At the r²SCAN level, C54 TiSi2 with Mn substituted on Ti sites at the (131) twin boundary (minimum-energy site, area per solute 0.73 nm², a < b < c convention) shows a shortest Mn-Si distance from the solute of 2.43 Å, a shortest Mn-Ti distance from the solute of 3.04 Å, a Bader charge of the Mn solute of 0.22 e, a Hirshfeld magnetic moment of the Mn solute of 2.13 μB and a Voronoi volume of the Mn solute of 13.0 Å³.
According to r²SCAN, Mn substituting for Ni at the coincidence interface of Si-terminated NiSi2(111) with O-terminated α-quartz SiO2(0001) (minimum-energy site, areal solute density 1/0.88 nm⁻², commensurate 7:4 surface cells, θ = 19.1°, ε(SiO2) = 2.4%, 2.4%) (remark: an idealized interface, with no sites tried inside the SiO2; the partner has distorted) has a shortest Mn-Si distance from the solute of 2.22 Å, a shortest Mn-Ni distance from the solute of 2.56 Å, a Bader charge of the Mn solute of -0.04 e, a Hirshfeld magnetic moment of the Mn solute of 0.00 μB and a Voronoi volume of the Mn solute of 12.2 Å³.